Q: What does HSE06 hybrid DFT give for Ca1 Pd4 Y1 Zn2 (space group P-6m2)?
A: The density of electronic states g(E) within roughly 0.2 eV on either side of the Fermi level is 0.356 states/eV per atom.

Task: estimate the DFT (PBEsol) result for Ga1 La2 Pd1 (space group Amm2).
Answer: density of electronic states g(E) within roughly 0.2 eV on either side of the Fermi level 1.123 states/eV per atom, Fermi velocity averaged over the Fermi surface 2.332 10⁵ m/s, G_VRH 8.87 GPa, aggregate Young's modulus Y (VRH) 25.40 GPa, ħω_p (directional average) 2.970 eV and directionally averaged resistivity–mean free path product 15.72 10⁻¹⁶ Ω m²

Task: estimate the DFT-LDA result for Al1 Au3 (space group R-3m).
Answer: density of electronic states g(E) within roughly 0.2 eV on either side of the Fermi level 0.282 states/eV per atom

Q: What does HSE06 hybrid DFT give for Au2 Ga1 Ni1 (space group P4/mmm)?
A: The density of electronic states g(E) within roughly 0.2 eV on either side of the Fermi level is 0.370 states/eV per atom, the Fermi velocity averaged over the Fermi surface is 6.654 10⁵ m/s, the G_VRH is 33.52 GPa, the aggregate Young's modulus Y (VRH) is 93.69 GPa, the c11 is 211.6 GPa and the c12 is 102.1 GPa.

Task: estimate the rev-vdW-DF2 result for HfSnS2Te2 (space group P3m1).
Answer: density of electronic states g(E) within roughly 0.2 eV on either side of the Fermi level 0.298 states/eV per atom

Q: What does r²SCAN+SOC give for Al1 Hf1 In1 Y1 (space group P4mm)?
A: The density of electronic states g(E) within roughly 0.2 eV on either side of the Fermi level is 0.822 states/eV per atom.

Task: estimate the HISS result for LaYGa2 (space group P4/mmm).
Answer: density of electronic states g(E) within roughly 0.2 eV on either side of the Fermi level 0.376 states/eV per atom, Fermi velocity averaged over the Fermi surface 6.057 10⁵ m/s, G_VRH 37.86 GPa, aggregate Young's modulus Y (VRH) 94.65 GPa, c11 89.10 GPa and c12 51.82 GPa

Task: estimate the DFT (PBEsol) result for Cu1 Sc3 Si2 Y3 (space group P-62m) (remark: doubtful: the average over energy may be far from the value at the Fermi level itself, and can even change the other way).
Answer: density of electronic states g(E) within roughly 0.2 eV on either side of the Fermi level 1.534 states/eV per atom

Q: What does DFT-LDA give for Ta2SiB (space group P63/mmc)?
A: The density of electronic states g(E) within roughly 0.2 eV on either side of the Fermi level is 0.438 states/eV per atom.

Task: estimate the r²SCAN+SOC result for Au2 In3 Sb1 (space group P-4m2).
Answer: density of electronic states g(E) within roughly 0.2 eV on either side of the Fermi level 0.383 states/eV per atom

Task: estimate the DFT (PBEsol) result for Cu4 Mo1 (space group I4/mmm).
Answer: density of electronic states g(E) within roughly 0.2 eV on either side of the Fermi level 0.414 states/eV per atom, ħω_p (directional average) 6.489 eV, free-carrier plasma energy in the ab plane 7.312 eV, unscreened plasma frequency along c 4.406 eV, directionally averaged resistivity–mean free path product 8.995 10⁻¹⁶ Ω m² and ρ0λ within the basal plane 7.271 10⁻¹⁶ Ω m²

Task: estimate the r²SCAN+SOC result for Ba1 P2 Ta2 (space group I4/mmm) (constrained to the BaV2P2 lattice).
Answer: density of electronic states g(E) within roughly 0.2 eV on either side of the Fermi level 0.363 states/eV per atom